PW91 predicts that the (001) surface of keatite (SiO2) (9.1 Å thick) has a calculated band gap of 3.45 eV. Experimentally, bulk SiO2 (phase not stated) has a band gap of 9.0 eV (indirect).

DFT (PBE) predicts that Mg_Ag in cubic LiAg3Cl4 [P-43m] (doped with 8.33% magnesium) has a lattice constant a of 5.923 Å, a mean distance from the doped site to its 4 nearest neighbours of 2.388 Å and a change in volume per atom of 0.421 %.

PBE0 predicts that Bi_Se (next to 4 Zn) in trigonal CdZn2Se3 [P3m1] (1 of 12 replaced) (remark: doubtful) has a net spin moment of the cell of 0.000 μB and a largest spin moment on one atom of 0.000 μB.

SevenNet-l3i5 (machine-learned potential) predicts that Cs3HF2 [Immm] (remark: without LO-TO splitting) has a highest zone-center phonon of 560 cm-1.